1. Pd3Fe2Mn [P4/mmm]: DFT-PBE calculated band gap 0.00 eV
2. Ta3HfSi4 [Pmm2], under 10 GPa: DFT-PBEsol calculated band gap 0.00 eV
3. aluminum orthophosphate [P2_1], biaxially strained by +3% in the (010) plane, cell otherwise fixed: HSE06@PBE calculated band gap 7.15 eV [experiment: unstrained AlPO4 (phase not stated): optical gap = 8.1 eV]
4. scandium orthotantalate [Cmmm], in the unit cell of AlTaO4: DFT-HSE06 calculated band gap 4.30 eV
5. ordered MgS0.5Se0.5 [P3m1]: DFT (LDA) calculated band gap 2.63 eV
6. WGa3In3O12 [R3]: HSE06@PBE calculated band gap 3.75 eV
7. SnPb2SeTe2 [Imm2], biaxial ε∥ = +1.6%, (010) plane: PBEsol0 calculated band gap 1.19 eV
8. GeTiO4 [Cmmm]: mBJ calculated band gap 2.44 eV
9. Al2Ba3Si2 [Immm], biaxial ε∥ = +3%, (100) plane: MS2 calculated band gap 0.00 eV
10. SnInSc6C2 [Fm-3m], +1% axial strain in the [110] direction: DFT-PBE calculated band gap 0.00 eV
11. aluminium nitride [P6_3/mmc], +1.5% uniaxial deformation along [11-20], cell otherwise fixed: GW (G0W0 from PBE) calculated band gap 6.27 eV [experiment: unstrained AlN (2H wurtzite, P63mc): band gap = 6.3 eV (direct)]
12. AgMgAuSn [F-43m], on the lattice of LiMgAuSn: revPBE calculated band gap 0.00 eV